{"compound": "β-SiC", "system": "platinum-on-carbon substitution (Pt_C), in the q = +2 charge state", "method": "r²SCAN", "distance from Pt to Si (the 4 nearest Si) [Å]": 2.23, "stretching force constant between Pt and Si (the 4 nearest Si) [eV/Å²]": 15.5}